DFT results

DFT (PBE) run on PdZr3 (P4/mmm, #123) finished: net moment = 0.00 μB/atom
r²SCAN+rVV10 run on Ir2Te2ICl (Pmm2) finished: net moment = 0.00 μB/atom
r2SCAN meta-GGA run on KPPt (P-6m2, #187) finished: net moment = 0.00 μB/atom
r2SCAN meta-GGA run on C4Sc3W (Immm, #71) finished: net moment = 0.00 μB/atom